At the transition-state theory on optB88-vdW//r2SCAN+rVV10 (no better than guessing on published processes) level, the initial uptake of tricarbonyl(trimethylenemethane)ruthenium after the inhibitor 3-hexyne (100 Pa; a full layer wherever it stays) on clean Ru(0001) vs. amorphous TiO2 with 4.1 OH/nm² (10 Pa precursor partial pressure) (remark: r2SCAN+rVV10 missed its lab check on sticking probabilities; first steps on ideal surfaces, not a film's selectivity; one patch of a glass that a learned potential made; the limits are for a further step that takes 1 s or no time; this approach missed its lab check on selectivity; uptake on Ru(0001) is rough; uptake on TiO2 is rough) shows a log10 uptake-rate ratio, Ru(0001) over TiO2, at 350 °C (lower bound) of -10.4 and an upper end of the range of log10(rate on Ru(0001) / rate on TiO2) for uptake at 350 °C of -8.4.